Calculated properties

[PBE] HfTiTa₂N₄ (Pmm2), 1 + 1 superlattice: average bond length from Ti to its 6 closest atoms = 2.212 Å